DFT results

B3As2Sb in I-4m2, (001) in-plane biaxial strain of +2%, no out-of-plane cell relaxation by GW (G0W0 from PBEsol) → calculated smallest direct gap 1.309 eV
HgMg3Se3Te in P3m1, +2.4% biaxial strain in the (11-20) plane, other dimensions held by PBEsol+D3 → calculated smallest direct gap 0.663 eV
NaK2AlF6 in Fm-3m by HSE06 → calculated smallest direct gap 9.281 eV
Na2HgS2 in I4/mmm, lattice fixed to that of Na2HgSe2 by r2SCAN → calculated smallest direct gap 2.089 eV
La3LuO6 in P3m1, +2.4% uniaxial strain parallel to [0001] by r2SCAN → calculated smallest direct gap 4.354 eV
CdAl2O4 (cadmium aluminum oxide) in Pnma by DD-r²SCANH → calculated smallest direct gap 5.846 eV
Zn2InPN4 in I-4, on the lattice of Zn2GaPN4 by HSE06 → calculated smallest direct gap 3.789 eV
GaBNAs in P-6m2, biaxial ε∥ = +1%, (0001) plane by GW (G0W0 from r²SCAN) → calculated smallest direct gap 0.615 eV